| crystal | case | method | remark | O 1s core-level binding energy (CLBE, from the surface's pre-adsorption vacuum level, aligned to one measured peak) [eV] | O 1s core-level shift with respect to the substrate line [eV] |
|---|---|---|---|---|---|
| (101) face of alpha-cristobalite SiO2 carrying 4.9 hydroxyls per square nanometre as single silanols | O atom (in a molecule with no bond to the surface; bonded to C; accepting 2 H bonds from O) of intact adsorbed benzaldehyde, at a coverage of 0.61/nm² | HSE06 ΔSCF on r²SCAN+rVV10 geometries | its lab check passed, but had no case like this | 537.95 | 0.00 |